Simulation summary

Crystal & Space group & System & Theory & Density of states within about 0.2 eV of the Fermi level [states/eV per atom] & Spin polarisation near the Fermi level [%] & Largest spin moment on one atom [μB] \\
\hline
Ni$_{7}$Ag & P4/mmm & on the lattice of AgCu7 & r2SCAN+rVV10 & 1.210 & -74.36 & 0.832 \\